Calculated properties

| formula | space group | theory | result |
|---|---|---|---|
| Ba2Si3Zn | Fmmm, no. 69 | DFT-r2SCAN | V/N 26 A^3/atom |
| MnSe4Zr2 | C2/m, no. 12 | DFT-r2SCAN | mean Mn Bader volume 12.2 Å³; mean Zr Bader volume 14.2 Å³; mean Se Bader volume 28.9 Å³ |
| MgRh4Y5 | P4/mmm, no. 123 | DFT-r2SCAN | bare intraband plasma frequency ħω_p 3.94 eV; smallest eigenvalue of the unscreened plasma frequency tensor 3.30 eV; energy of the lowest-lying plasmon 11.31 eV; −ε1/ε2 at 633 nm 0.43; solar energy absorption of an opaque layer 41 %; luminous transmittance of a 10 nm thick film 44 % |
| FeNb2PdSn2 | I-42d, no. 122 | r2SCAN shifted to the HSE06 gap | static index of refraction (electronic only) 4.68; ε∞ 21.9; refractive index at 589 nm 6.66; optical birefringence (λ → ∞) 0.021; birefringence at a wavelength of 589 nm 1.370; photon energy at which the direct absorption coefficient reaches 1 μm⁻¹ 1.63 eV |
| Ag5CuSe4 | Immm, no. 71 | DFT-r2SCAN | Ag 4d partial density of states at the Fermi level per eV per Ag atom 0.16; Cu 3d partial density of states at the Fermi level per eV per Cu atom 0.29; Se 4p partial density of states at the Fermi level per eV per Se atom 0.71 |
| Ce3N4 | R-3m, no. 166 | DFT-r2SCAN | mean Ce Bader volume 16.8 Å³; mean N Bader volume 14.2 Å³ |
| KO2Pm | R-3m, no. 166 | DFT-r2SCAN | energy separation ΔE to the next valence band 0.00 eV |
| NbSnV2 | P4/mmm, no. 123 | DFT-r2SCAN | principal EFG component Vzz at the Nb site -9.56 ×10²¹ V/m²; electric field gradient asymmetry η at the niobium nucleus 0.00; Nb quadrupolar coupling magnitude 74.0 MHz; highest zero-field quadrupole resonance frequency of the Nb nuclei 12.3 MHz; principal EFG component Vzz at the V site -5.20 ×10²¹ V/m²; electric field gradient asymmetry η at the vanadium nucleus 0.51 |
| Br12PtY7 | R-3, no. 148 | r2SCAN+rVV10 | in-plane (ab) electron effective mass 1.5 m₀; electron effective mass along the c axis 0.95 m₀ |
| MnPd7 | Fm-3m, no. 225 | DFT-r2SCAN | shortest Mn–Pd distance 2.76 Å; shortest Pd–Pd distance 2.76 Å |
| Y8CoGa3 | P63mc | DFT-r2SCAN | heat of formation -0.4 eV/atom |
| Ga2GeTe | I-42d, no. 122 | r2SCAN+rVV10 | V/N 26 A^3/atom |
| As2CaCo3 | C2/m, no. 12 | DFT-r2SCAN | g(EF) 0.49 per eV per atom |
| Ge3La2Pd | Fmmm, no. 69 | DFT-r2SCAN | interband ε2 at 0.5 eV 19; interband ε2 at 0.75 eV 19; interband ε2 at 1 eV 19; interband ε2 at 1.25 eV 23; interband ε2 at 1.5 eV 23; interband ε2 at 2 eV 16 |
| Ca8In2Pt | C2/m, no. 12 | DFT-r2SCAN | spectral width of the hyperbolic regime 0.00 eV; mean imaginary part of the interband dielectric function from 800 to 2500 nm 30 |
| F5MnY | C2/c, no. 15 | r2SCAN+U shifted to the HSE06 gap | static index of refraction (electronic only) 1.45; ε∞ 2.12; refractive index at 589 nm 1.46; optical birefringence (λ → ∞) 0.017; birefringence at a wavelength of 589 nm 0.018; V-number 80 |